DFT results

V$_5$O$_6$ in Fddd, element: Li | the filling of voids (a learned potential's choice of filling) | Li atoms taken up per formula unit 1